First-principles data

formula & system & functional & remark & result \\
\hline
pristine (0001) facet of α-phase Al2O3 & Cl atom (bonded to Al of the surface; one of 3 alike) of reacted PCl3 (split into P (on O) and 3 × Cl (on Al)), θ = 0.73 nm⁻² & r2SCAN+rVV10 & other products may be lower & bond length Cl-Al (to the surface) 2.10 Å; height above the adsorbate-free surface's top heavy atom 2.7 Å \\
clean (110)-oriented NiAl surface & Cl atom (bonded to Al and 2 Ni of the surface) of reacted Si2Cl6 (split into Cl5Si2 (on Ni) and Cl (on Al and Ni)), θ = 1.08 nm⁻² & r2SCAN+rVV10 & other products may be lower & bond length Cl-Al (to the surface) 2.32 Å; shortest bond length Cl-Ni (to the surface) 2.41 Å; longest bond length Cl-Ni (to the surface) 2.46 Å; height above the adsorbate-free surface's top heavy atom 1.7 Å \\